Calculated properties

[HSE06] cubic Sc₄Ir₇Ge₆ (Im3̄m, No. 229), r2SCAN-optimized geometry: average Fermi velocity = 4.08 ×10⁵ m/s
[ωB97X-D3(BJ)] gas-phase conversion of SiH₂Cl₂ to SiHCl₂N(CH₃)₂ via protonolysis by HN(CH₃)₂ with release of H₂: distance between the newly bonded Si and N atoms in the first product = 1.69 Å, MBO of the newly formed Si–N bond in product 1 = 1.24, Hirshfeld atomic charge of silicon in product 1 = 0.37 e, d(H–H) of the new bond in the second product = 0.76 Å, Mayer bond index for the second product's new H-H bond = 1.00
[HISS + transition-state theory with r2SCAN prefactors] oxygen vacancy in amorphous In–Ga–O (In:Ga = 1:1), model 8 (180 atoms/cell) (remark: a learned potential made the glass; not checked against measurements): log₁₀(D / cm² s⁻¹) at 100 °C for EF = E_CBM, including trapping at q = 0 = -26.2, log₁₀(D / cm² s⁻¹) at 200 °C for EF = E_CBM, including trapping at q = 0 = -21.1, log₁₀(D / cm² s⁻¹) at 300 °C for EF = E_CBM, including trapping at q = 0 = -17.8, log₁₀(D / cm² s⁻¹) at 400 °C for EF = E_CBM, including trapping at q = 0 = -15.3
[RPBE//rev-vdW-DF2] Al(N(CH₃)₂)2I* → Al(N(CH₃)₂)I* + N(CH₃)₂* on the Al-terminated γ-TiAl(110) surface: activation energy from the adsorbed reactant = 0.74 eV, apparent activation energy relative to the gas-phase reactant = -0.66 eV
[r2SCAN+rVV10] otherwise hydrogen-covered (0001) face of 4H-SiC with bilayer steps, reaction B(CH3)3(g) → B(CH3)2* + CH3* (dissociative adsorption) at two neighbouring atoms of a step's edge (bare C and bare C), A = 2.62 nm² per surface cell (remark: not checked against measurements): adsorption energy before reaction (negative if bound) = -0.34 eV, reaction energy relative to the separated reactants = -2.36 eV
[PBEsol ΔSCF on r2SCAN+rVV10 geometries] clean (100) surface of silicon with p(2×2) ordering of buckled dimers, S atom (bonded to H and C, and to Si of the surface) of intact adsorbed MeSH, surface coverage 0.85 nm⁻² (remark: its lab check passed, but had no case like this; at best metastable, as a reacted form is lower): sulfur 2p3/2 ionisation energy referred to the adsorbate-free surface's vacuum level after calibration against a single measured line = 169.27 eV
[PBEsol] Al (Fm-3m), under a constant hydrostatic pressure of 4 GPa, in tension along [100], other stresses relaxed, stress and strain counted from the hydrostatic state (remark: past the first instability in r2SCAN): true stress in tension at 35% strain = 17.3 GPa, true stress in tension at 37.5% strain = 17.4 GPa, true stress in tension at 40% strain = 17.4 GPa, true stress in tension at 42.5% strain = 17.3 GPa, true stress in tension at 45% strain = 17.1 GPa, true stress in tension at 47.5% strain = 16.9 GPa
[CCSD(T)//ωB97X-D3(BJ)] gas-phase dissociation Sn(OMe) → Sn + OCH3 (remark: not checked against measurements; an atom's spin-orbit lowering may be too small): BDE at 0 K = 3.18 eV
[rev-vdW-DF2] NH adlayer on the Ru(0001) surface, in-plane cell area 1.02 nm²: work function Φ at 7.9 nm⁻² = 3.14 eV, average Bader charge per adsorbate at a coverage of 7.9 nm⁻² = -0.65 e, work function Φ at 9.8 nm⁻² = 2.71 eV, average Bader charge per adsorbate at a coverage of 9.8 nm⁻² = -0.64 e, work function Φ at 11.8 nm⁻² = 2.31 eV, average Bader charge per adsorbate at a coverage of 11.8 nm⁻² = -0.63 e
[r²SCAN] low-density non-crystalline InGaZnO₄ (mass density 5.24 g/cm³), O atom (bonded to 1 In, 1 Ga and 1 Zn; 2.76 Å from the defect) at an O vacancy holding two H (charge 0; as two H on metals; the missing O was bonded to 2 Ga and 1 Zn; nearest metals Ga at 1.7 Å, Ga at 1.9 Å, Zn at 3.4 Å, In at 3.9 Å and Ga at 4.1 Å) (remark: not checked against measurements; a learned potential made the glass; with the core hole its sign may differ): initial-state O 1s core-level shift (CLS) from the mean O binding energy in the defect-free film = -0.03 eV, initial-state O 1s core-level binding energy shift relative to the same atom in the defect-free structure = 0.17 eV
[RPBE//rev-vdW-DF2] O_ad on Cp/Rh(111) with a Cp surface density of 1.9 nm⁻², in-plane cell area 1.57 nm² (remark: the same calculation in rev-vdW-DF2 missed its lab check on clean surfaces): formation energy relative to H₂O(g) and H₂(g) = 0.67 eV
[r2SCAN on r2SCAN+rVV10 geometries] a vacancy of O at the 180° domain wall on (010) in polar orthorhombic (Pca21) Hf0.5Zr0.5O2, with the tetragonal pattern kept and the polar layers in register, cations ordered in planes that alternate along c, charge +2, defect at (0.25, 0.25, 0.25) of the non-polar parent's cell, 4-fold O site, one defect per 53 Å² of wall (remark: not checked against measurements; uncorrected for its images' field, which can attract the wall): energy difference between the two domains (absolute value) = 0.073 eV
[r²SCAN] amorphous phase of In-Ga-Zn-O with 2:1:2 cation stoichiometry, O atom (bonded to 2 In and 2 Zn; to 3 In and 1 Zn without the defect; 2.55 Å from the defect) at interstitial H (charge -1; as H on metal; nearest metals In at 1.8 Å, Zn at 1.8 Å, In at 3.0 Å, Zn at 3.1 Å and Zn at 3.2 Å) (remark: not checked against measurements; a learned potential made the glass; usually not the lowest form at this charge; without the cell's charged background, about 0.2 eV higher per unit of positive charge; with the core hole its sign may differ): initial-state O 1s core-level shift (CLS) from the mean O binding energy in the defect-free film = -0.01 eV, initial-state O 1s core-level binding energy shift relative to the same atom in the defect-free structure = 0.15 eV
[PBEsol on r2SCAN geometries] Au (Fm-3m), Sb on Au's site at the top of the slip by 1/6[11-2] on (111) (remark: not checked against measurements): E_seg at the site nearest the fault plane, negative for binding = -0.133 eV
[rev-vdW-DF2//r2SCAN+rVV10] a-SiO₂ with a surface OH coverage of 4.1 per nm², reaction [CHO2]* + Ru(EtCp)2 → EtCp* + [CHO2]Ru(EtCp) (Ru(EtCp)2 = bis(ethylcyclopentadienyl)ruthenium) at a full inhibitor layer of HCOOH (bound by HCOOH + OH* → CHO2* + H2O; 4.1 per nm²), less one molecule per cell,, A = 1.45 nm² per cell (remark: not checked against measurements; one patch of a glass that a learned potential made; the slab has a lower form): ΔE_rxn (separated reactants → adsorbed products) = 1.43 eV
[r2SCAN+rVV10] cristobalite-like GeSe₂ (I4̄2d, No. 122), point defect Cl_Se: net atomic charge of Cl from Bader analysis, defect charge state +1 = -0.52 e, net atomic charge of Cl from Bader analysis, defect charge state 0 = -0.55 e, net atomic charge of Cl from Bader analysis, defect charge state -1 = -0.57 e
[B2GP-PLYP-D3(BJ)//ωB97X-D3(BJ)] gas-phase dissociative electron attachment e⁻ + SiH3(OiPr) → SiH2(OiPr)⁻ + H (remark: not checked against measurements): 0 K thermochemical threshold energy = 2.66 eV
[r2SCAN on r2SCAN+rVV10 geometries] OSG (SiCOH) with one methyl group per Si atom (modeled as Si₂₂C₂₂O₃₃H₆₆), reaction Si-CH3 + NH3 → Si-NH2 + CH4 of one molecule with one Si-CH3 bond, at one 1.84 Å Si–C linkage selected for a low-energy saddle point, target Si bonded to 3 O and 1 C, leaving C to 3 H and 1 Si, with Si–C–X angles of 110°, 111° and 113° (remark: barely checked against measurements; the glass is a bond-switching model; probably about 0.2 eV too low, to judge by coupled cluster on molecules): ΔE‡ (relative to the separated gas molecule and glass) = 2.17 eV, reaction barrier measured from the molecule's most stable state beside the bond = 2.10 eV
[r2SCAN+rVV10] Ti on W's site in free-standing monolayer 2H-WSe2 (remark: such values missed their lab check): E(−2/−1) - E_VBM = 1.49 eV, E_CBM - E(−2/−1) = 0.22 eV, defect level ε(-1/-2) with respect to the vacuum level = -3.86 eV
[r²SCAN] amorphous phase of In-Ga-Zn-O with 4:2:3 cation stoichiometry, In atom (bonded to 5 O; 3.21 Å from the defect) at an O vacancy holding one H (charge +1; as H on metal; the missing O was bonded to 1 In, 1 Ga and 1 Zn; nearest metals Ga at 2.0 Å, Zn at 2.0 Å, In at 2.2 Å, In at 3.2 Å and In at 3.3 Å) (remark: such values missed their lab check, which had only other elements; a learned potential made the glass; includes a lasting rearrangement of the glass): C_Q(¹¹⁵In) = -152 MHz, quadrupolar asymmetry = 0.87
[scalar-relativistic CCSD(T)] single gas-phase pair of neutral V and Os atoms, lowest-energy state found, with respect to the isolated atoms (remark: not checked against measurements): pair interaction energy at an interatomic distance of 0.4 Å = 4421.7 eV, pair interaction energy at an interatomic distance of 0.45 Å = 3088.0 eV, pair interaction energy at an interatomic distance of 0.5 Å = 2216.4 eV, pair interaction energy at an interatomic distance of 0.6 Å = 1210.2 eV, pair interaction energy at an interatomic distance of 0.7 Å = 673.9 eV, pair interaction energy at an interatomic distance of 0.8 Å = 378.1 eV
[r2SCAN with half a core hole] amorphous In-Ga oxide (In:Ga = 3:1), O atom (of a hydroxyl; neighbours In at 2.18 Å (which has 5 O), In at 2.25 Å (5 O), In at 2.29 Å (6 O); H at 1.007 Å; 1.01 Å from the defect) at interstitial H (charge +1; as a hydroxyl; nearest metals In at 2.5 Å, In at 2.7 Å, In at 2.7 Å, Ga at 2.8 Å and Ga at 2.9 Å) (remark: such values missed their lab check; a learned potential made the glass; includes a lasting rearrangement of the glass): chemical shift of the O K absorption edge onset vs. the same atom with the defect absent = 1.85 eV, O K-edge absorption centroid shift relative to the same atom without the defect = 2.02 eV
[harmonic transition-state theory on optB88-vdW//rev-vdW-DF2] the reaction Al(CH3)2* + CuCl* → Al(CH3)2Cl* + Cu* on Al-terminated θ-CuAl2(001) (remark: the same calculation in rev-vdW-DF2 missed its lab check on barriers; the saddle is only one stage's, and another may be higher; a lower minimum lies just before the saddle; DFT didn't follow the whole path): log10 of the forward rate constant in site⁻¹ s⁻¹ at 200 °C and unit coverages = 13.0, log10 of the forward rate constant in site⁻¹ s⁻¹ at 300 °C and unit coverages = 13.1, log10 of the forward rate constant in site⁻¹ s⁻¹ at 400 °C and unit coverages = 13.1
[scalar-relativistic r2SCAN] an isolated pair of neutral C and Ca atoms, lowest electronic state found, spin-unrestricted: ⟨S^2⟩ at 0.35 Å separation = 0.00, ⟨S^2⟩ at 0.4 Å separation = 0.00, ⟨S^2⟩ at 0.45 Å separation = 0.00, ⟨S^2⟩ at 0.5 Å separation = 0.00, ⟨S^2⟩ at 0.6 Å separation = 0.00, ⟨S^2⟩ at 0.7 Å separation = 0.00